First-principles data

1. Li2GeSe2S (Cc): PBEsol (remark: doubtful: it includes the strain energy of another functional's geometry) enthalpy of mixing ΔH_mix from the Cc end members Li2GeS3 and Li2GeSe3 17.94 meV atom⁻¹